Simulation summary

- Fe3AlB (Pm-3m): DFT-PBE magnetic moment 0.8 μB per atom
- Zr3Cu2Zn (Fd-3m), at 9 GPa: rSCAN theoretical band gap 0.0 eV
- Al₃BN₄ (No. 156): GW (G0W0@PBE) theoretical smallest direct gap 6.204 eV
- Ag₅CuSn₂ (No. 25), +6.75% shear strain between [010] and [100]: DFT-PBE density of states within about 0.2 eV of the Fermi level 0.291 states/eV per atom, energy relative to the unstrained cell 7.221 meV/atom, shear stress 1.758 GPa
- CuSbPCl (No. 156), -0.75% biaxial strain in the (0001) plane: PBE+D3(BJ) lattice constant a 3.694 Å, lattice constant c 6.839 Å, density 5.172 g/cm³, mean distance to the nearest neighbour 2.536 Å, shortest distance from Sb to its first shell of neighbours 2.630 Å, longest distance from Sb to its first shell of neighbours 2.845 Å
- Pt₃Hg₃Ga₂ (No. 6): DFT-PBE lattice constant a 5.087 Å, lattice constant b 4.024 Å, lattice constant c 8.238 Å, density 13.14 g/cm³, mean distance to the nearest neighbour 2.650 Å, β of the conventional cell 96.24 °
- CdHgTe₂ (No. 156), +1% uniaxial strain along [11-20]: PET-OMAD-S (machine-learned potential) (remark: without LO-TO splitting) highest zone-center phonon 142 cm⁻¹
- BaSn₃O₄ (No. 8): DFT-PBE (remark: doubtful) hole mass (harmonic mean over directions) 1.239 m_e